At the r²SCAN level, Sc6P2TeSe3 (C2/m) shows an elastic modulus c46 of -8.3 GPa.

According to r²SCAN+U, Rb4La3PuO8 (R-3m, no. 166) has a total magnetic moment per atom of 0.31 μB per atom.